DFT results

r2SCAN+rVV10 run on beta-strontium imide(100) slab (remark: perhaps lowered by a distortion) finished: surface energy = 0.69 J/m²